Calculated properties

bare (110)-oriented Mo, band of the C-H stretch of CH3 bonded to three Mo (one mode per cell) at the reacting site before the step Me* → CH2* + H* (earlier: Me is adsorbed alone), 1.1 nm² cell / DFT-PBEsol / avg. bond length (stretching bonds): 1.127 Å
(0001) surface of GaN with an F : top-Ga ratio of 3 : 4, ligand transfer F* + SiCl4 → Cl* + SiFCl3, which hands Cl to a top Ga atom (originally bonded to 3 N and 3 F), 1.40 nm² cell / transition-state theory on HSE06-D3(BJ)//r2SCAN+rVV10 (remark: r2SCAN+rVV10 missed its lab check on barriers; a higher saddle may lie on the way; a lower path may exist; other bonds change too; the polar slab has an unscreened field) / log10 k_ads→TS (s⁻¹) at 150 °C, adsorbed state as reactant: 9.4 / log10 k_ads→TS (s⁻¹) at 250 °C, adsorbed state as reactant: 9.9 / log10 k_ads→TS (s⁻¹) at 350 °C, adsorbed state as reactant: 10.1
gaseous GeF3Cl, name: chlorotrifluorogermane / G0W0@ωB97X-D3(BJ)//ωB97X-D3(BJ) (remark: not checked against measurements) / negative of the energy of occupied level 7 relative to vacuum, counted from the highest, degenerate levels grouped: 20.7 eV / negative of the energy of occupied level 8 relative to vacuum, counted from the highest, degenerate levels grouped: 26.8 eV / negative of the energy of occupied level 9 relative to vacuum, counted from the highest, degenerate levels grouped: 37.7 eV
Nb_Ti defect 1.3 Å beneath the Al-terminated (110) surface of Al3Ti / BEEF-vdW on rescaled rev-vdW-DF2 geometries (remark: the same calculation in rev-vdW-DF2 missed its lab check on pure metals) / substitution energy of Nb for Ti relative to bulk Nb and bulk Ti: -0.13 eV / energy of the impurity at this site relative to the same kind of site 4.0 Å deep (negative means more stable here): -0.02 eV
Ta on the Cu site at the (112)[1-10] symmetric tilt grain boundary in θ-CuAl2, substituting for Cu 1.6 Å from the boundary plane, one solute atom per 0.83 nm² / DFT-r2SCAN (remark: not checked against measurements) / energy of the segregated solute minus that of the solute on a substitutional site in bulk CuAl2: -0.71 eV
θ-Al2O3 in C2/m, N on O's site next to Si on Al's site, charge 0, at a 4-fold site of O, Cs symmetry, atom: the defect's N, with 1 Si and 3 Al as neighbours / DFT-r2SCAN / highest single-atom vibrational wavenumber with all other atoms frozen: 908 cm-1 / middle principal Einstein frequency of the atom with the rest of the lattice held fixed: 612 cm-1 / Einstein wavenumber along the softest principal axis (all other atoms fixed): 565 cm-1
a free-standing (100) film of 2 cation layers cut from α-PbO2-type (Pbcn) GeO2, indexed on a 4.3 × 5.3 × 4.8 Å cell, bare / LDA on r2SCAN+rVV10 geometries (remark: not checked against measurements; the film left that phase as it relaxed, and what it became depends on the search) / slab energy in excess of the bulk crystal divided by the total area of both surfaces: 1.706 J m-2 / total energy minus that of the bulk rutile (P42/mnm) phase: 1444.4 meV per cation / abs(E_vac(top face) − E_vac(bottom face)): 0.00 eV
amorphous indium gallium oxide with an atomic In:Ga ratio of 3:1, O atom (bonded to 3 In; 2.68 Å from the defect) at interstitial H (charge -1; as H on metal; nearest metals In at 1.8 Å, In at 2.1 Å, In at 2.3 Å, In at 2.8 Å and In at 3.5 Å) / HSE06 on r2SCAN geometries (remark: such values missed their lab check; a learned potential made the glass; usually not the lowest form at this charge; the sign means little, as η is near 1) / C_Q (e²qQ/h) of ¹⁷O: -1.94 MHz